Compound  Symmetry  Functional  Atomic volume [Å^3/atom]
In2Ga5Sb7  I-4m2, No. 119  DFT-r2SCAN  30.6
AuInPd  R-3m, No. 166  DFT-HSE06  19.3